Calculated properties

Task: estimate the WC result for Ca2SeH2 (P-3m1).
Answer: electron effective mass 0.56 m_0

Q: What does r2SCAN+rVV10 give for ZnSnO3 (C2/m)?
A: The electron effective mass is 0.25 m_0.

Task: estimate the r2SCAN+D3(BJ) result for BTeF (P3m1) (remark: doubtful).
Answer: electron effective mass 0.36 m_0

Q: What does AK13 give for ordered In0.8Al0.2P0.2As0.8 (R3m, No. 160)?
A: The electron effective mass is 0.09 m_0.

Q: What does DFT-PBEsol give for MgCu2InGaS5 (Cm) (remark: doubtful: the gap is so narrow that the bands may be inverted)?
A: The electron effective mass is 0.11 m_0.

Task: estimate the DFT-PBEsol result for Al3NPAs (Imm2, No. 44).
Answer: electron effective mass 0.15 m_0

Task: estimate the DFT-r2SCAN result for CsK2InCl6 (R3, No. 146).
Answer: electron effective mass 0.84 m_0

Task: estimate the mTASK result for ordered Hg0.25Cd0.75Se0.5Te0.5 (Cmm2, No. 35).
Answer: electron effective mass 0.11 m_0

Q: What does HISS give for ordered Sn0.25Ge0.125Si0.625 (P-42m, No. 111) (remark: doubtful)?
A: The electron effective mass is 0.15 m_0.

Task: estimate the DFT-r2SCAN result for Sr2CdPbTe4 (P2/m).
Answer: electron effective mass 0.29 m_0

Q: What does PBEsol+SOC give for LuSeCl (F-43m)?
A: The electron effective mass is 0.47 m_0.

Task: estimate the DFT-r2SCAN result for Ba2RhTaO6 (Fm-3m) (remark: doubtful).
Answer: electron effective mass 0.45 m_0

Q: What does DFT (LDA) give for Sn6SiO8 (F-43m, No. 216)?
A: The electron effective mass is 0.46 m_0.

Task: estimate the DFT-PBEsol result for ordered Cs0.5Rb1.5Se (P-4m2, No. 115).
Answer: electron effective mass 0.31 m_0

Task: estimate the DFT-r2SCAN result for ordered BaYAgSTe1.5Se0.5 (Cm, No. 8).
Answer: electron effective mass 0.50 m_0

Q: What does TASK give for Li2IBr (I-42d) (remark: doubtful)?
A: The electron effective mass is 0.50 m_0.

Task: estimate the HISS result for AgHg2TlSe2S2 (Cm).
Answer: electron effective mass 0.07 m_0

Q: What does DFT-r2SCAN give for Cs3AuCl2 (I4/mmm, No. 139)?
A: The electron effective mass is 0.47 m_0.

Q: What does LAK give for VCoGe (F-43m)?
A: The electron effective mass is 0.49 m_0.

Task: estimate the DFT-r2SCAN result for ordered AuGa0.5Al0.5O2 (P-6m2, No. 187).
Answer: electron effective mass 0.55 m_0

Task: estimate the DFT-r2SCAN result for Ga2Se2S (Cm, No. 8).
Answer: electron effective mass 0.28 m_0

Q: What does DFT-HSE06 give for ordered BeZn1.5Cd0.5SeSTe (P1, No. 1)?
A: The electron effective mass is 0.18 m_0.

Task: estimate the SOGGA11 result for ZnTl2SiSe4 (I-42m, No. 121) (remark: doubtful: it relaxed to a cell whose proportions differ from the given one's by over 8%).
Answer: electron effective mass 0.37 m_0

Task: estimate the WC result for Na2Li2CaP2 (R-3m).
Answer: electron effective mass 0.46 m_0

Q: What does SCAN give for Li4Mg3ZnAs4 (P-43m)?
A: The electron effective mass is 0.32 m_0.

Task: estimate the DFT-r2SCAN result for BeZn3S4 (P-43m).
Answer: electron effective mass 0.25 m_0

Task: estimate the r2SCAN+D3(BJ) result for BiN2F5 (Immm, No. 71).
Answer: electron effective mass 1.51 m_0

Q: What does DFT-PBEsol give for CsPN2 (Fd-3m, No. 227)?
A: The electron effective mass is 0.42 m_0.

Q: What does r2SCAN+D3(BJ)-ATM give for ordered CuAlTeSe0.5S0.5 (P1, No. 1)?
A: The electron effective mass is 0.18 m_0.

Q: What does DFT-r2SCAN give for MgCd2C3N6 (C2/m, No. 12)?
A: The electron effective mass is 0.68 m_0.

Task: estimate the r2SCAN+rVV10 result for ordered In0.75Al0.25As0.5Sb0.25P0.25 (Cm, No. 8).
Answer: electron effective mass 0.06 m_0

Task: estimate the DFT-r2SCAN result for ordered BeMgSe1.5S0.5 (Cm, No. 8).
Answer: electron effective mass 0.50 m_0